{"formula": "Hf2Ta4C3P3", "sg": "C2/c", "xc": "r2SCAN", "single-crystal elastic constant C11 [GPa]": 391, "single-crystal elastic constant C12 [GPa]": 121, "single-crystal elastic constant C13 [GPa]": 160, "single-crystal elastic constant C22 [GPa]": 389, "single-crystal elastic constant C23 [GPa]": 161, "single-crystal elastic constant C33 [GPa]": 435}
{"formula": "C6H12N2S2", "sg": "P21/c", "xc": "r2SCAN+rVV10", "single-crystal elastic constant C46 [GPa]": -3.3}
{"formula": "Mg2MnNbN4", "sg": "P2/m", "xc": "r2SCAN", "single-crystal elastic constant C46 [GPa]": -79.8}
{"formula": "Cs2Zn3S4", "sg": "Ibam", "xc": "r2SCAN+rVV10", "single-crystal elastic constant C11 [GPa]": 64.3, "single-crystal elastic constant C12 [GPa]": 25.2, "single-crystal elastic constant C13 [GPa]": 21.6, "single-crystal elastic constant C22 [GPa]": 62.7, "single-crystal elastic constant C23 [GPa]": 25.8, "single-crystal elastic constant C33 [GPa]": 51.3}
{"formula": "Cr3C2", "sg": "Cmcm", "xc": "r2SCAN", "single-crystal elastic constant C11 [GPa]": 527, "single-crystal elastic constant C12 [GPa]": 110, "single-crystal elastic constant C13 [GPa]": 119, "single-crystal elastic constant C22 [GPa]": 453, "single-crystal elastic constant C23 [GPa]": 162, "single-crystal elastic constant C33 [GPa]": 377}
{"formula": "C4H21NO6", "sg": "P21/m", "xc": "r2SCAN+rVV10", "single-crystal elastic constant C44 [GPa]": 10.2, "single-crystal elastic constant C55 [GPa]": 4.8, "single-crystal elastic constant C66 [GPa]": 5.7, "single-crystal elastic constant C15 [GPa]": 2.6, "single-crystal elastic constant C25 [GPa]": -0.8, "single-crystal elastic constant C35 [GPa]": -0.8}
{"formula": "TaO(PO4)", "sg": "Cc", "xc": "r2SCAN", "single-crystal elastic constant C46 [GPa]": -3.4}
{"formula": "CuScSn2S5", "sg": "Cmc21", "xc": "r2SCAN", "single-crystal elastic constant C44 [GPa]": 22.0, "single-crystal elastic constant C55 [GPa]": 29.0, "single-crystal elastic constant C66 [GPa]": 21.3}
{"formula": "Mg8In2Ga", "sg": "Immm", "xc": "r2SCAN", "single-crystal elastic constant C11 [GPa]": 78.2, "single-crystal elastic constant C12 [GPa]": 32.8, "single-crystal elastic constant C13 [GPa]": 19.7, "single-crystal elastic constant C22 [GPa]": 64.2, "single-crystal elastic constant C23 [GPa]": 42.7, "single-crystal elastic constant C33 [GPa]": 66.9}
{"formula": "V5W3O20", "sg": "P1", "xc": "r2SCAN+U", "single-crystal elastic constant C44 [GPa]": 36.7, "single-crystal elastic constant C55 [GPa]": 57.9, "single-crystal elastic constant C66 [GPa]": 56.2, "single-crystal elastic constant C14 [GPa]": -0.6, "single-crystal elastic constant C15 [GPa]": -0.2, "single-crystal elastic constant C16 [GPa]": -0.1}
{"formula": "Ca2Ni6P5", "sg": "I4/mmm", "xc": "r2SCAN", "single-crystal elastic constant C11 [GPa]": 256, "single-crystal elastic constant C12 [GPa]": 71.4, "single-crystal elastic constant C13 [GPa]": 86.9, "single-crystal elastic constant C33 [GPa]": 242, "single-crystal elastic constant C44 [GPa]": 87.0, "single-crystal elastic constant C66 [GPa]": 55.0}
{"formula": "Rb3CoO2", "sg": "Pnma", "xc": "r2SCAN", "single-crystal elastic constant C44 [GPa]": 8.6, "single-crystal elastic constant C55 [GPa]": 7.2, "single-crystal elastic constant C66 [GPa]": 12.6}